Computed values

compound; space group; method; maximum spin polarization of the current over all directions [%]; largest altermagnetic band splitting [eV]; avg. altermagnetic splitting ΔE_avg [eV]; energy of the lowest non-altermagnetic order relative to the lowest altermagnetic order [meV per magnetic atom]
CrOsO4; P21/c; r2SCAN+U; 58; 0.57; 0.070; 42.8